[DFT-PBE] ZnSiO3 (space group C2/m), neutral Zn vacancy, 30-atom cell: net spin moment of the cell = 2 μB, largest spin moment on one atom = 0.242 μB
[vdW-DF2] La2Cl3I3 (space group Amm2), neutral La interstitial, cell size N_atoms = 24: net spin moment of the cell = 1.001 μB, largest spin moment on one atom = 0.322 μB
[DFT-PBEsol] CdZnO2 (space group P3m1), N atom occupying an O lattice site (next to 1 Cd and 3 Zn), doped with 25% nitrogen (remark: doubtful): net spin moment of the cell = 0.027 μB, largest spin moment on one atom = 0.011 μB
[DFT-PBE] InGa3Al2N6 (space group P-4m2), C atom occupying a N lattice site (site 3 of 3), doped with 16.7% carbon (remark: doubtful): net spin moment of the cell = 0.475 μB, largest spin moment on one atom = 0.137 μB
[HSE06+D3(BJ)] KNa3I4 (space group Pm-3m), Se atom occupying an I lattice site (next to 6 Na), on 1 of 16 sublattice sites: net spin moment of the cell = 1 μB, largest spin moment on one atom = 0.498 μB
[HSEsol] Al3V3C4O4 (space group Pm), F atom occupying an O lattice site (next to 3 V), doped with 12.5% fluorine: net spin moment of the cell = 6.966 μB, largest spin moment on one atom = 1.382 μB
[DFT (LDA)] HfSSe (space group P3m1), P atom occupying a Se lattice site (site 1 of 3), on 1 of 12 sublattice sites (remark: doubtful): net spin moment of the cell = 0.334 μB, largest spin moment on one atom = 0.034 μB
[DFT-r2SCAN] InAl3As4 (space group R3m), Sn atom occupying an As lattice site (site 4 of 4), doped with 25% tin (remark: doubtful): net spin moment of the cell = 0.306 μB, largest spin moment on one atom = 0.161 μB
[r2SCAN+rVV10] WMoS2Se2 (space group P3m1), neutral S-on-W antisite, 24-atom cell (remark: doubtful: the moment doesn't fit the electron count, so bands are partly filled on this k-mesh): net spin moment of the cell = 0.501 μB, largest spin moment on one atom = 0.089 μB
[DFT-r2SCAN] alpha-Si3N4 (space group P31c), C substituting for N (site 2 of 4), 1 in 16 (remark: doubtful: the moment doesn't fit the electron count, so bands are partly filled on this k-mesh): net spin moment of the cell = 0.501 μB, largest spin moment on one atom = 0.208 μB
[PW91] Bi2FeAlO6 (space group R3), Pb atom occupying a Bi lattice site (site 1 of 2), on 1 of 8 sublattice sites: net spin moment of the cell = 19 μB, largest spin moment on one atom = 4.006 μB
[DFT-HSE06] SnGe3Se2Te2 (space group P1), neutral Te vacancy (next to 5 Ge and 1 Sn), cell size N_atoms = 32 (remark: doubtful): net spin moment of the cell = 0.000 μB